1. YCo2B2 (I4/mmm), r2SCAN structure: HSE v_F (Fermi-surface average) 6.78 ×10⁵ m/s
2. ε-AuSn2, structure optimized with r2SCAN, axes chosen so that c > b > a: r²SCAN v_F (Fermi-surface average) 6.41 ×10⁵ m/s
3. Li (No. 229), r²SCAN geometry: HSE v_F (Fermi-surface average) 10.4 ×10⁵ m/s
4. Ti3B4 (No. 71), structure optimized with r2SCAN, axes chosen so that c > b > a: HSE v_F (Fermi-surface average) 6.04 ×10⁵ m/s
5. NiAs-type PtSb (P63/mmc), r2SCAN structure: HSE v_F (Fermi-surface average) 10.6 ×10⁵ m/s
6. CsCl-type YRh, r²SCAN geometry: GGA-PBEsol v_F (Fermi-surface average) 5.79 ×10⁵ m/s
7. D022 TaPd3 (No. 139), r²SCAN geometry: LAK v_F (Fermi-surface average) 6.45 ×10⁵ m/s
8. La3Tl5 (Cmcm), r2SCAN structure, axes b < a < c: GGA-PBEsol v_F (Fermi-surface average) 3.16 ×10⁵ m/s
9. CaAg (No. 63), relaxed using the r2SCAN functional, a the shortest axis and b the longest: r²SCAN v_F (Fermi-surface average) 7.06 ×10⁵ m/s
10. Nb3Se4 (No. 176), r²SCAN geometry: LAK v_F (Fermi-surface average) 2.92 ×10⁵ m/s
11. BaCu8As4 (I4/m), r2SCAN structure: GGA-PBEsol v_F (Fermi-surface average) 4.87 ×10⁵ m/s
12. CsCl-type LuIr, r²SCAN geometry: LAK v_F (Fermi-surface average) 6.85 ×10⁵ m/s